Formula & Symmetry & Theory & Remark & E$_{form}$ [eV/atom] \\
\hline
Au$_7$Si & Fm-3m, cubic & rSCAN & - & 0.12 \\
In$_2$V$_6$N & Fm-3m, cubic & WC & - & -0.26 \\
ZrAl$_2$BaO$_6$ & P-3m1, trigonal & DFT-PBEsol & - & -2.94 \\
VW$_2$Nb$_2$Ta & Cmmm, orthorhombic & PET-OMAD-S (machine-learned potential) & - & 0.01 \\
SnPdPt$_2$ & P4/mmm, tetragonal & SOGGA & - & -0.50 \\
Zr2Nb2CB3 & Cmmm & MACE-MPA-0 (machine-learned potential) & - & -0.58 \\
Mo$_2$VTi$_2$ & R-3m, rhombohedral & DFT-PBEsol & - & -0.08 \\
ordered ZnSe$_{0.5}$S$_{0.25}$Te$_{0.25}$ & Pm, monoclinic & DFT-HSE06 & - & -0.79 \\
BaSb$_2$O$_6$ & C2/m, monoclinic & DFT-r2SCAN & - & -1.93 \\
BiAlNaH & P6$_3$mc, hexagonal & WC & - & -0.20 \\
Bi$_2$Ba$_2$S$_5$ & C2/m, monoclinic & WC & doubtful: it includes the strain energy of another functional's geometry & -1.14 \\
ordered In$_{0.5}$Ga$_{0.5}$Se & Cm, monoclinic & PET-OMAD-S+D3(BJ) (machine-learned potential) & doubtful: it relaxed to a cell whose proportions differ from the given one's by over 8% & -0.42 \\
In$_2$AgBa & R3m, rhombohedral & DFT-r2SCAN & - & -0.41 \\
Sr$_2$SeH$_2$ & I4/mmm, tetragonal & PET-OMAD-S (machine-learned potential) & - & -1.15 \\
SnCr$_2$CoO$_6$ & R3, rhombohedral & DFT-PBEsol & - & -1.58 \\
Ta3Mo3Al2C4 & P3m1 & DFT-r2SCAN & - & -0.29 \\
TiW$_3$ & Ama2, orthorhombic & DFT-PBEsol & - & 0.04 \\
NbCo5 & P-62m & DFT-PBEsol & - & -0.06 \\
BiAuBa$_2$ & Fm-3m, cubic & rSCAN & doubtful: it includes the strain energy of another functional's geometry & -1.00 \\
CsLiMgTe2 & I-4m2 & SCAN+rVV10 & - & -1.22 \\
CsRbBi2S4 & C2 & PET-OMat-S (machine-learned potential) & - & -0.74 \\
AuAgMg$_2$Ba & I4mm, tetragonal & DFT (LDA) & - & -0.44 \\
Al$_2$Ca$_2$Se$_5$ & P-3m1, trigonal & optB88-vdW & - & -1.44 \\
ZrBaF$_6$ & Fm-3m, cubic & PET-MAD-S 1.6 (machine-learned potential) & - & -4.11 \\
MgNaAsO$_4$ & I-4, tetragonal & DFT (LDA) & doubtful: it includes the strain energy of another functional's geometry & -2.10 \\
Cu$_4$CaP$_2$ & R-3m, rhombohedral & r2SCAN+D3(BJ)-ATM & - & -0.49 \\
ordered Ge$_{0.375}$Si$_{0.625}$ & R3m, rhombohedral & DFT-r2SCAN & - & 0.01 \\
SrNi2Ga3 & P6/mmm & DFT-HSE06 & doubtful: it includes the strain energy of another functional's geometry & -0.41 \\
AgNaO$_2$ & C2/c, monoclinic & r2SCAN+D4 & - & -0.74 \\
Na$_3$H$_2$F & I4/mmm, tetragonal & DFT-PBEsol & - & -1.04 \\
SnW$_3$S$_6$Se$_2$ & P3m1, trigonal & SOGGA & doubtful: it includes the strain energy of another functional's geometry & -0.57 \\
YAsO$_3$ & R3m, rhombohedral & DFT-PBEsol & - & -2.44 \\